Simulation summary

AlBAs2 (P-4m2), +1.6% axial strain in the [001] direction
functional: TPSSh
calculated minimum direct band gap: 1.411 eV

In2Ca3O6 (I4/mmm), 6 GPa
functional: MN12-SX
remark: doubtful: the run may have ended in a false, metastable or unconverged electronic or spin state
calculated minimum direct band gap: 3.091 eV

AuNa3Se2 (R-3c)
functional: MS-B86bl
calculated minimum direct band gap: 2.859 eV

CuAuCs4As2 (C2/m), -0.75% axial strain in the [100] direction
functional: hybrid DFT (HSE06)
calculated minimum direct band gap: 1.756 eV

CuSiAsO (R3m)
functional: MN12-SX
calculated minimum direct band gap: 1.641 eV

MgLi2Br4 (Cmmm), shear strain of +2.25% between the [100] and [001] directions
functional: hybrid DFT (HSE06)
calculated minimum direct band gap: 5.818 eV
strain energy Es: 0.329 meV/atom
shear stress component: 0.197 GPa

InScS2 (R-3m), (0001)-plane biaxial strain: -0.5%
functional: SCAN0
calculated minimum direct band gap: 3.287 eV

SnHf2S2Se4 (P3m1), -2% axial strain in the [11-20] direction
functional: DD-r²SCANH+SOC
calculated minimum direct band gap: 1.963 eV